According to HSE06, CaO2 (C2/c) has an ε_inf of 2.93, a lowest optical phonon frequency at Γ of 157 cm^-1 and a highest zone-centre vibrational frequency including the LO shift of 961 cm^-1.

At the GGA-PBEsol level, SrRhSn (#62) shows a mass density of 7.43 g/cm3 and a DOS at EF of 0.72 per eV per atom.